Computed values

the reaction Rh(C2H4)2Cp(g) + 9 HCOOH(g) → Rh(s) + 18 CO(g) + 31/2 H2(g) was studied in optB88-vdW//rev-vdW-DF2 (remark: this method missed its lab check, putting depositions too far uphill), where its E_elec(products) − E_elec(reactants) equals 19.86 eV, its Gibbs reaction energy at 200 °C, all gases at 1 bar each equals 0.52 eV, its Gibbs reaction energy at 300 °C, all gases at 1 bar each equals -2.69 eV and its Gibbs reaction energy at 400 °C, all gases at 1 bar each equals -5.92 eV.
the reaction Ti(CH3)2Cp2(g) + 4 SiHCl3(g) + 4 H2(g) → TiSi2(s) + 2 SiCl4(g) + 6 C2H4(g) + 4 HCl(g) was studied in r2SCAN+rVV10//rev-vdW-DF2 (remark: this method missed its lab check, putting depositions too far uphill), where its E_elec(products) − E_elec(reactants) equals 4.42 eV, its Gibbs reaction energy at 200 °C, all gases at 1 bar each equals 2.33 eV, its Gibbs reaction energy at 300 °C, all gases at 1 bar each equals 1.81 eV and its Gibbs reaction energy at 400 °C, all gases at 1 bar each equals 1.31 eV.
Within optB88-vdW//rev-vdW-DF2, the reaction Ru(CH2CHCHCH2)(CO)3(g) + 3 CH3OH(g) → Ru(s) + CH2CHCHCH2(g) + 6 HCHO(g) (remark: this method missed its lab check, putting depositions too far uphill) is found to have an E_elec(products) − E_elec(reactants) of 4.91 eV, a Gibbs reaction energy at 200 °C, all gases at 1 bar each of 2.29 eV, a Gibbs reaction energy at 300 °C, all gases at 1 bar each of 1.85 eV and a Gibbs reaction energy at 400 °C, all gases at 1 bar each of 1.41 eV.
Within optB88-vdW//rev-vdW-DF2, the reaction Ni(CH2CHCH2)2(g) + AlI3(g) → NiAl(s) + 3 C2H2(g) + 1/2 H2(g) + 3 HI(g) (remark: this method missed its lab check, putting depositions too far uphill) is found to have an E_elec(products) − E_elec(reactants) of 7.66 eV, a Gibbs reaction energy at 200 °C, all gases at 1 bar each of 3.93 eV, a Gibbs reaction energy at 300 °C, all gases at 1 bar each of 3.28 eV and a Gibbs reaction energy at 400 °C, all gases at 1 bar each of 2.63 eV.
the reaction MoH2Cp2(g) + 4 CH3CH2OH(g) → Mo(s) + 4 CH3CHO(g) + 5 C2H4(g) was studied in RPBE//rev-vdW-DF2 (remark: this method missed its lab check, putting depositions too far uphill), where its E_elec(products) − E_elec(reactants) equals 2.10 eV, its Gibbs reaction energy at 200 °C, all gases at 1 bar each equals -1.74 eV, its Gibbs reaction energy at 300 °C, all gases at 1 bar each equals -2.45 eV and its Gibbs reaction energy at 400 °C, all gases at 1 bar each equals -3.16 eV.
Within RPBE//rev-vdW-DF2, the reaction Al3Sc(s) + AlI3(g) → ScI3(s) + 4 Al(s) (remark: this method missed its lab check, putting depositions too far uphill) is found to have an E_elec(products) − E_elec(reactants) of -0.49 eV, a Gibbs reaction energy at 200 °C, all gases at 1 bar each of 0.37 eV, a Gibbs reaction energy at 300 °C, all gases at 1 bar each of 0.53 eV and a Gibbs reaction energy at 400 °C, all gases at 1 bar each of 0.69 eV.
Within rev-vdW-DF2, the overall ALD reaction IrF6(g) + 3 SiH(CH3)3(g) → Ir(s) + 3 SiF(CH3)3(g) + 3 HF(g) (remark: this method missed its lab check, putting depositions too far uphill) is found to have an E_elec(products) − E_elec(reactants) of -10.15 eV, a Gibbs reaction energy at 200 °C, all gases at 1 bar each of -11.35 eV, a Gibbs reaction energy at 300 °C, all gases at 1 bar each of -11.63 eV and a Gibbs reaction energy at 400 °C, all gases at 1 bar each of -11.91 eV.
Within RPBE//rev-vdW-DF2, the reaction 9/2 Mo(s) + N2O(g) → 2 Mo2N(s) + 1/2 MoO2(s) (remark: not checked against measurements) is found to have an E_elec(products) − E_elec(reactants) of -3.87 eV, a Gibbs reaction energy at 200 °C, all gases at 1 bar each of -3.09 eV, a Gibbs reaction energy at 300 °C, all gases at 1 bar each of -2.92 eV and a Gibbs reaction energy at 400 °C, all gases at 1 bar each of -2.76 eV.
the reaction 2 Ru(acac)3(g) + 12 SiH2Cl2(g) → Ru2Si3(s) + 9 SiCl2(g) + 9 C2H2(g) + 12 CO(g) + 21 H2(g) + 6 HCl(g) (acac: acetylacetonate) was studied in optB88-vdW//rev-vdW-DF2 (remark: this method missed its lab check, putting depositions too far uphill), where its E_elec(products) − E_elec(reactants) equals 52.98 eV, its Gibbs reaction energy at 200 °C, all gases at 1 bar each equals 18.44 eV, its Gibbs reaction energy at 300 °C, all gases at 1 bar each equals 12.32 eV and its Gibbs reaction energy at 400 °C, all gases at 1 bar each equals 6.16 eV.
the reaction Al(CH3CH(CH2)CH3)3(g) + IrH(PF3)4(g) → IrAl(s) + 3 CH3C(CH2)CH3(g) + 4 PF3(g) + 2 H2(g) was studied in r2SCAN+rVV10//rev-vdW-DF2 (remark: this method missed its lab check, putting depositions too far uphill), where its E_elec(products) − E_elec(reactants) equals 3.34 eV, its Gibbs reaction energy at 200 °C, all gases at 1 bar each equals -2.38 eV, its Gibbs reaction energy at 300 °C, all gases at 1 bar each equals -3.43 eV and its Gibbs reaction energy at 400 °C, all gases at 1 bar each equals -4.46 eV.
the reaction 5 TaN(s) + (CH3)3CNH2(g) → Ta5N6(s) + 5/4 C(s) + 11/4 CH4(g) was studied in r2SCAN+rVV10//rev-vdW-DF2 (remark: not checked against measurements), where its E_elec(products) − E_elec(reactants) equals -1.36 eV, its Gibbs reaction energy at 200 °C, all gases at 1 bar each equals -2.74 eV, its Gibbs reaction energy at 300 °C, all gases at 1 bar each equals -2.97 eV and its Gibbs reaction energy at 400 °C, all gases at 1 bar each equals -3.19 eV.
the reaction 13/4 [AlCl3]2(g) + TiI4(g) + 13/2 H2(g) → Al3Ti(s) + 13/4 AlCl2I(g) + 1/4 AlI3(g) + 13 HCl(g) was studied in optB88-vdW//rev-vdW-DF2 (remark: this method missed its lab check, putting depositions too far uphill), where its E_elec(products) − E_elec(reactants) equals 17.67 eV, its Gibbs reaction energy at 200 °C, all gases at 1 bar each equals 13.23 eV, its Gibbs reaction energy at 300 °C, all gases at 1 bar each equals 12.34 eV and its Gibbs reaction energy at 400 °C, all gases at 1 bar each equals 11.46 eV.